When the second transition state in the aqueous cleavage of the Ge-Se bond of GeH2(OH)-SeGeH3 (a cluster model of GeSe) by HCl (3 further explicit waters, etchant at 1 mol/L, its parts already together, associative path; at this point: Ge-Se breaks) is calculated with B3LYP-D4/C-PCM, the Ge-Se bond distance (bond to the leaving group) is 3.717 Å and the imaginary frequency (absolute value) is 46 cm⁻¹.